α-quartz SiO2(0001) (9.7 geminal silanols nm⁻²), band of the Si-O stretch of OH bonded to Si (3 modes per cell) at the reacting site before the step O-H* + SiMe3(NMe2) → O-SiMe3* + HNMe2, 1.4 nm² surface cell / rev-vdW-DF2 (remark: not checked against measurements; less sure, as it couples to atoms that were held) / integrated IR absorption intensity per cell, polarised along the surface normal 80 km/mol